{"formula": "gaseous In(OMe)2", "case": "name: dimethoxoindium", "xc": "binary-encounter-Bethe (BEB) theory on G0W0 levels//ωB97X-D3(BJ)", "remark": "not checked against measurements", "total electron-impact ionization cross section at 10 eV [Å²]": 0.169, "total electron-impact ionization cross section at 12 eV [Å²]": 0.927, "total electron-impact ionization cross section at 15 eV [Å²]": 2.26, "total electron-impact ionization cross section at 20 eV [Å²]": 5.19, "total electron-impact ionization cross section at 30 eV [Å²]": 9.44, "total electron-impact ionization cross section at 50 eV [Å²]": 13.4}